DFT results

Q: What does r²SCAN+rVV10 give for triclinic C$_{13}$H$_{18}$N$_{4}$S [P$\bar{1}$, triclinic]?
A: The C 2p orbital occupancy per atom is 2.8, the occupied C 2p band center relative to the valence band maximum is -4.69 eV, the H 1s orbital occupancy per atom is 0.6, the occupied H 1s band center relative to the valence band maximum is -4.93 eV, the N 2p orbital occupancy per atom is 2.8 and the occupied N 2p band center relative to the valence band maximum is -5.28 eV.

Q: What does r²SCAN+rVV10 give for monoclinic BiGeTe$_{3}$ [C2/m, monoclinic]?
A: The Bi 6s orbital occupancy per atom is 2.0, the Bi 6s-band center vs. E$_{F}$ (occupied states) is -10.99 eV, the Bi 6p orbital occupancy per atom is 2.6, the Ge 4s orbital occupancy per atom is 1.9, the Ge 4s-band center vs. E$_{F}$ (occupied states) is -7.14 eV and the Ge 4p orbital occupancy per atom is 2.2.

Q: What does r²SCAN+rVV10 give for trigonal C$_{8}$HF$_{7}$N$_{2}$ [P3$_{2}$, trigonal]?
A: The C 2p orbital occupancy per atom is 2.3, the occupied C 2p band center relative to the valence band maximum is -6.15 eV, the H 1s orbital occupancy per atom is 0.4, the occupied H 1s band center relative to the valence band maximum is -8.44 eV, the N 2p orbital occupancy per atom is 3.3 and the occupied N 2p band center relative to the valence band maximum is -5.41 eV.

Q: What does r²SCAN give for orthorhombic V$_{5}$Ga [Cmmm, orthorhombic]?
A: The V 3d orbital occupancy per atom is 3.9, the V 3d-band center vs. E$_{F}$ (occupied states) is -1.64 eV, the Ga 4s orbital occupancy per atom is 1.2, the Ga 4s-band center vs. E$_{F}$ (occupied states) is -7.14 eV, the Ga 4p orbital occupancy per atom is 2.7 and the Ga 4p-band center vs. E$_{F}$ (occupied states) is -2.94 eV.

Task: estimate the r²SCAN result for monoclinic Ba$_{2}$Au$_{2}$In [C2/c, monoclinic].
Answer: In 5p orbital occupancy per atom 2.9 and In 5p-band center vs. E$_{F}$ (occupied states) -1.83 eV

Task: estimate the r²SCAN result for TiAgIn [Cmcm].
Answer: In 5p orbital occupancy per atom 2.7 and In 5p-band center vs. E$_{F}$ (occupied states) -2.96 eV

Q: What does r²SCAN give for Ni5Ir [Cmmm]?
A: The Ni 3d orbital occupancy per atom is 8.8, the Ni 3d-band center vs. E$_{F}$ (occupied states) is -2.40 eV, the Ir 5d orbital occupancy per atom is 8.1 and the Ir 5d-band center vs. E$_{F}$ (occupied states) is -3.55 eV.

Q: What does r²SCAN give for Ba2Cu4SnGe3 [P-4m2]?
A: The Ba 5p orbital occupancy per atom is 6.0, the Ba 5p-band center vs. E$_{F}$ (occupied states) is -13.13 eV, the Cu 3d orbital occupancy per atom is 9.7, the Cu 3d-band center vs. E$_{F}$ (occupied states) is -3.06 eV, the Sn 5s orbital occupancy per atom is 1.6 and the Sn 5s-band center vs. E$_{F}$ (occupied states) is -7.17 eV.

Task: estimate the r²SCAN+U+rVV10 result for rubidium potassium titanium bromide (RbK₂TiBr₆) [P1, No. 1].
Answer: Br 4p orbital occupancy per atom 5.6 and occupied Br 4p band center relative to the valence band maximum -2.13 eV

Task: estimate the r²SCAN result for monoclinic Ba$_{3}$Sr$_{4}$Ag$_{2}$ [C2/m, monoclinic].
Answer: Ba 5p orbital occupancy per atom 6.0, Ba 5p-band center vs. E$_{F}$ (occupied states) -14.76 eV, Ag 4d orbital occupancy per atom 9.9 and Ag 4d-band center vs. E$_{F}$ (occupied states) -5.09 eV

Task: estimate the r²SCAN result for monoclinic SnP$_{7}$ [P2$_{1}$/c, monoclinic].
Answer: Sn 5s orbital occupancy per atom 1.8, occupied Sn 5s band center relative to the valence band maximum -6.12 eV, Sn 5p orbital occupancy per atom 1.9, occupied Sn 5p band center relative to the valence band maximum -3.40 eV, P 3p orbital occupancy per atom 3.3 and occupied P 3p band center relative to the valence band maximum -4.59 eV

Task: estimate the r²SCAN result for hexagonal UAuGe [P6$_{3}$/mmc, hexagonal].
Answer: Ge 4s orbital occupancy per atom 1.4, Ge 4s-band center vs. E$_{F}$ (occupied states) -8.78 eV, Ge 4p orbital occupancy per atom 3.0 and Ge 4p-band center vs. E$_{F}$ (occupied states) -2.76 eV

Task: estimate the r²SCAN+rVV10 result for triclinic C$_{16}$H$_{18}$CuO$_{10}$ [P$\bar{1}$, triclinic].
Answer: Cu 3d orbital occupancy per atom 9.2, occupied Cu 3d band center relative to the valence band maximum -1.84 eV, H 1s orbital occupancy per atom 0.6, occupied H 1s band center relative to the valence band maximum -6.45 eV, C 2p orbital occupancy per atom 2.7 and occupied C 2p band center relative to the valence band maximum -5.05 eV

Q: What does r²SCAN give for orthorhombic CrMnAlB$_{2}$ [Amm2, orthorhombic]?
A: The B 2p orbital occupancy per atom is 2.6 and the B 2p-band center vs. E$_{F}$ (occupied states) is -5.65 eV.

Task: estimate the r²SCAN result for Ca4RuO6 [R-3c].
Answer: Ru 4d orbital occupancy per atom 5.9, occupied Ru 4d band center relative to the valence band maximum -4.08 eV, O 2p orbital occupancy per atom 5.2 and occupied O 2p band center relative to the valence band maximum -3.66 eV

Q: What does r²SCAN+U give for monoclinic Rb$_{3}$Cu$_{2}$CoF$_{9}$ [C2, monoclinic]?
A: The Rb 4p orbital occupancy per atom is 6.0, the occupied Rb 4p band center relative to the valence band maximum is -8.37 eV, the Cu 3d orbital occupancy per atom is 9.1, the occupied Cu 3d band center relative to the valence band maximum is -3.54 eV, the Co 3d orbital occupancy per atom is 7.1 and the occupied Co 3d band center relative to the valence band maximum is -2.13 eV.

Task: estimate the r²SCAN+rVV10 result for monoclinic CaLa$_{2}$Y$_{3}$Te$_{6}$ [C2/m, monoclinic].
Answer: Te 5p orbital occupancy per atom 4.6 and Te 5p-band center vs. E$_{F}$ (occupied states) -4.31 eV

Task: estimate the r²SCAN result for orthorhombic La$_{2}$Ag$_{2}$Al$_{3}$ [Cmcm, orthorhombic].
Answer: La 5d orbital occupancy per atom 2.2, La 5d-band center vs. E$_{F}$ (occupied states) -1.74 eV, La 4f orbital occupancy per atom 0.1, La 4f-band center vs. E$_{F}$ (occupied states) -1.35 eV, Ag 4d orbital occupancy per atom 9.7 and Ag 4d-band center vs. E$_{F}$ (occupied states) -5.06 eV

Task: estimate the r²SCAN+rVV10 result for triclinic CsH$_{2}$TeCl$_{8}$ [P$\bar{1}$, triclinic].
Answer: Cs 5p orbital occupancy per atom 6.0, Cs 5p-band center vs. E$_{F}$ (occupied states) -6.75 eV, H 1s orbital occupancy per atom 0.4, H 1s-band center vs. E$_{F}$ (occupied states) -5.78 eV, Te 5s orbital occupancy per atom 1.8 and Te 5s-band center vs. E$_{F}$ (occupied states) -12.13 eV

Task: estimate the r²SCAN result for cubic Tb$_{3}$Ga$_{5}$O$_{12}$ [Ia$\bar{3}$d, cubic].
Answer: O 2p orbital occupancy per atom 4.9 and occupied O 2p band center relative to the valence band maximum -1.75 eV

Q: What does r²SCAN give for rhombohedral Ni$_{17}$S$_{18}$ [R$\bar{3}$m, rhombohedral]?
A: The Ni 3d orbital occupancy per atom is 8.5, the Ni 3d-band center vs. E$_{F}$ (occupied states) is -2.48 eV, the S 3p orbital occupancy per atom is 4.8 and the S 3p-band center vs. E$_{F}$ (occupied states) is -4.03 eV.

Q: What does r²SCAN give for η-Mo$_{3}$Co$_{3}$C?
A: The Mo 4d orbital occupancy per atom is 5.2, the Mo 4d-band center vs. E$_{F}$ (occupied states) is -2.96 eV, the Co 3d orbital occupancy per atom is 7.7, the Co 3d-band center vs. E$_{F}$ (occupied states) is -2.85 eV, the C 2p orbital occupancy per atom is 3.2 and the C 2p-band center vs. E$_{F}$ (occupied states) is -5.01 eV.

Task: estimate the r²SCAN result for tetragonal Li$_{4}$ZnAl$_{3}$ [P$\bar{4}$m2, tetragonal].
Answer: Zn 3d orbital occupancy per atom 10, Zn 3d-band center vs. E$_{F}$ (occupied states) -7.51 eV, Al 3p orbital occupancy per atom 2.9 and Al 3p-band center vs. E$_{F}$ (occupied states) -2.58 eV

Task: estimate the r²SCAN+U result for barium cerium manganese oxide (Ba₄CeMn₃O₁₂) [R3̄m, No. 166].
Answer: Mn 3d orbital occupancy per atom 4.8, occupied Mn 3d band center relative to the valence band maximum -3.49 eV, O 2p orbital occupancy per atom 5.0 and occupied O 2p band center relative to the valence band maximum -1.96 eV

Q: What does r²SCAN give for L12 Co$_{3}$Al?
A: The Co 3d orbital occupancy per atom is 7.8, the Co 3d-band center vs. E$_{F}$ (occupied states) is -2.72 eV, the Al 3p orbital occupancy per atom is 2.5 and the Al 3p-band center vs. E$_{F}$ (occupied states) is -4.43 eV.

Task: estimate the r²SCAN+U result for triclinic BaAlCr$_{2}$O$_{8}$ [P1, triclinic].
Answer: O 2p orbital occupancy per atom 4.8 and occupied O 2p band center relative to the valence band maximum -4.54 eV

Task: estimate the r²SCAN+rVV10 result for TlInBr4 [P2/c].
Answer: Tl 6s orbital occupancy per atom 2.0, occupied Tl 6s band center relative to the valence band maximum -2.98 eV, Tl 6p orbital occupancy per atom 0.8, In 5s orbital occupancy per atom 0.9, occupied In 5s band center relative to the valence band maximum -5.84 eV and In 5p orbital occupancy per atom 1.4

Task: estimate the r²SCAN result for UVP [Pnma].
Answer: U 6d orbital occupancy per atom 2.9, U 5f orbital occupancy per atom 3.1, U 5f-band center vs. E$_{F}$ (occupied states) -1.02 eV, V 3d orbital occupancy per atom 3.9, V 3d-band center vs. E$_{F}$ (occupied states) -1.68 eV and P 3p orbital occupancy per atom 3.3

Task: estimate the r²SCAN+rVV10 result for monoclinic Ga$_{2}$Se$_{3}$ (digallium triselenide) [P2$_{1}$/c, monoclinic].
Answer: Ga 4s orbital occupancy per atom 1.0, occupied Ga 4s band center relative to the valence band maximum -7.01 eV, Ga 4p orbital occupancy per atom 1.7, Se 4p orbital occupancy per atom 4.4 and occupied Se 4p band center relative to the valence band maximum -2.50 eV

Q: What does r²SCAN give for orthorhombic TaMnGe [Pnma, orthorhombic]?
A: The Ge 4p orbital occupancy per atom is 3.2 and the Ge 4p-band center vs. E$_{F}$ (occupied states) is -4.23 eV.

Task: estimate the r²SCAN result for orthorhombic Zr$_{6}$RuRh$_{5}$ [Cmmm, orthorhombic].
Answer: Zr 4d orbital occupancy per atom 2.9, Zr 4d-band center vs. E$_{F}$ (occupied states) -3.06 eV, Ru 4d orbital occupancy per atom 7.4, Ru 4d-band center vs. E$_{F}$ (occupied states) -2.83 eV, Rh 4d orbital occupancy per atom 8.3 and Rh 4d-band center vs. E$_{F}$ (occupied states) -3.28 eV

Task: estimate the r²SCAN result for orthorhombic Mg$_{5}$Rh$_{6}$As [Immm, orthorhombic].
Answer: Rh 4d orbital occupancy per atom 8.7, Rh 4d-band center vs. E$_{F}$ (occupied states) -2.15 eV, As 4s orbital occupancy per atom 1.6, As 4s-band center vs. E$_{F}$ (occupied states) -12.39 eV, As 4p orbital occupancy per atom 3.5 and As 4p-band center vs. E$_{F}$ (occupied states) -5.06 eV